Simulation summary

[r²SCAN] tetragonal Cu₂Lu₂OZr₂ [I4/mmm]: theoretical density = 8.60 g/cm³, decomposition energy (negative if stable) = 82 meV atom⁻¹, cohesive energy = 5.36 eV atom⁻¹, density of states at the Fermi energy = 0.14 per eV per atom